Ba₄Ir₃O₁₀ (P2₁/c) by r²SCAN (remark: the magnetic order is undecided) -> net spin moment 0.06 Bohr magnetons per atom
Al₂Mg₅Sr (Immm), (121) surface plane by r²SCAN -> work function Φ 3.72 eV
Ce3Ta2N6 (I4/mmm) by r²SCAN -> density ρ 8.93 g/cc, signed distance to the hull of all other phases (positive above) -36 meV atom⁻¹, cohesive energy 6.77 eV/atom, N(E_F) 0.49 per eV per atom
GaHf₂N (P6₃/mmc) by the Boltzmann equation for a metal (r2SCAN, scaled by Ziman's formula, with PBEsol's spin-orbit correction) -> phonon-limited resistivity at 77 K from the Ziman formula (r2SCAN, including any spin-orbit correction) 4.21 uOhm cm